Computed values

formula	space group	system	method	remark	result	experimental value
CrPdNi4	F-43m	-	MS-PBEl	not the ground state	formation enthalpy 0.1 eV per atom	-
KTlS2	P-6m2, No. 187	-	DFT-PBEsol	-	cell volume per atom 29 Å3/atom	-
CdSe	R3m, No. 160	-2% uniaxial deformation along [1-100]	AM05	-	theoretical energy band gap 0.5 eV	CdSe (phase not stated): band gap = 1.7 eV (n-type electrode)
Mg2LuNbO6	R3	-	DFT-HSE06	-	theoretical energy band gap 5.4 eV	-
MoB	I41/amd	-0.8% biaxial strain in the (100) plane	DFT-PBEsol	-	electronic density of states near the Fermi level (within about 0.2 eV) 0.329 states/eV per atom; strain energy 2.657 meV/atom; direction-averaged in-plane stress σip (positive for tension) -5.248 GPa	-
BaFeAsO6	P312	on the lattice of BaRuAsO6	PBEsol+U	-	magnetic moment 0.3 μB per atom	-
Zn4S3Te	R3m, No. 160	-1.5% uniaxial deformation along [0001]	Stillinger-Weber (force field)	-	lowest q = 0 optical phonon frequency ν_opt (minus sign if imaginary) 57.82 1/cm	-
antiperovskite Y3AlC	-	-	DFT-HSE06	-	theoretical energy band gap 0.0 eV	-
Sr2AuO4	I4/mmm	-	DFT-r2SCAN	-	cell volume per atom 15 Å3/atom	-
VAg3Cu2	P4/mmm	-	DFT-r2SCAN	not the ground state; doubtful	theoretical energy band gap 0.0 eV	-
In6WO12	R-3	-1.2% uniaxial strain along [0001]	DFT-HSE06	-	theoretical smallest valence-to-conduction band gap at the same k-point 3.771 eV	-
Al6BP7	R3m, No. 160	-	PET-OMat-S (machine-learned potential)	-	C44 43.03 GPa; Poisson's ratio (Voigt–Reuss–Hill average) 0.268; empirically estimated Vickers hardness 7.228 GPa; vL (polycrystal) 8.002 km/s; polycrystalline transverse sound velocity 4.507 km/s; Debye temperature (elastic) 553.6 K	-